DFT results

formula & space group & case & method & E_surf [J m-2] \\
\hline
Co7Pd24Pb & Pm-3m & (210) surface & r²SCAN & 1.7 \\